Simulation summary

crystal & symmetry & system & theory & density of states within about 0.2 eV of the Fermi energy [states/eV per atom] & E$_{strain}$ [meV/atom] & uniaxial stress (+ tensile, − compressive) [GPa] \\
\hline
BPd$_5$ & I4/mmm & +2.4% uniaxial strain along [110], other dimensions held & PBE & 0.730 & 6.335 & 5.837 \\